Calculated properties

h-BN [P63/mmc], Al on B's site next to Be on B's site, at the measured lattice, charge -1, atom: Be with 3 N at 1.55 to 1.62 Å, part of the defect | PBEsol ΔSCF on r2SCAN geometries (remark: such values missed their lab check, which had only other elements) | core-level Be 1s binding-energy shift (relative to Be on B's site at charge -1): 1.01 eV
4H-SiC [P63mc], Be on Si's site next to F on C's site, 4H polytype, charge +1, on the C site with 4 Si at 1.89 Å and the Si site with 4 C at 1.89 to 1.90 Å, atom: Be with 3 C at 1.79 to 1.80 Å, part of the defect | PBEsol ΔSCF on r2SCAN geometries (remark: such values missed their lab check, which had only other elements) | core-level Be 1s binding-energy shift (relative to Be on Si's site at charge -2): 1.77 eV
wurtzite BeO [P63mc], B on Be's site, charge -3, atom: Be with 3 O at 1.62 to 1.70 Å, 1 B at 1.77 Å and 2 Be at 2.12 to 2.28 Å, 1.8 Å from the defect | r2SCAN ΔSCF (remark: such values missed their lab check, which had only other elements) | core-level Be 1s binding-energy shift (relative to the perfect crystal): -3.12 eV